IrTcCaSi2 (I-4m2, no. 119) by DFT-r2SCAN → reflectance (450 nm) 43 %, reflectance (550 nm) 48 %, reflectance (633 nm) 49 %, reflectance (650 nm) 50 %
LaAu4Si2 (Cmmm) by DFT-r2SCAN → reflectance (450 nm) 51 %, reflectance (550 nm) 53 %, reflectance (633 nm) 52 %, reflectance (650 nm) 53 %
Rh5Hf2Sc (Pbam, no. 55) by DFT-r2SCAN → reflectance (450 nm) 47 %, reflectance (550 nm) 52 %, reflectance (633 nm) 54 %, reflectance (650 nm) 53 %
AuBaGe (P-6m2, no. 187) by DFT-r2SCAN → reflectance (450 nm) 42 %, reflectance (550 nm) 59 %, reflectance (633 nm) 54 %, reflectance (650 nm) 55 %